Computed values

- Al₄CuIrSc₂ in Amm2: r2SCAN meta-GGA C44 59.0 GPa, C55 76.8 GPa, C66 108 GPa
- GeNNi₂Sr₂ in Immm: r2SCAN meta-GGA C11 161 GPa, C12 77.5 GPa, C13 34.5 GPa, C22 210 GPa, C23 26.5 GPa, C33 105 GPa
- Ir₂Zn in Cm: r2SCAN meta-GGA C11 449 GPa, C12 168 GPa, C13 221 GPa, C22 485 GPa, C23 169 GPa, C33 413 GPa
- C₁₀H₈Cl₂CuN₂ in P1̄: r2SCAN+rVV10 C11 18.9 GPa, C12 7.9 GPa, C13 11.7 GPa, C22 57.7 GPa, C23 7.3 GPa, C33 30.2 GPa
- BaMg₂O₈V₂ in I4₁/acd: r2SCAN meta-GGA C11 158 GPa, C12 75.9 GPa, C13 55.5 GPa, C33 149 GPa, C44 62.5 GPa, C66 53.7 GPa
- Y3RuO7 in Amm2: r2SCAN meta-GGA C44 87.7 GPa, C55 74.5 GPa, C66 106 GPa
- NaMgRhH6 in F-43m: r2SCAN meta-GGA C11 104 GPa, C12 29.1 GPa, C44 34.0 GPa
- AlMg₂Pd₃ in Cmmm: r2SCAN meta-GGA C44 71.7 GPa, C55 71.7 GPa, C66 16.2 GPa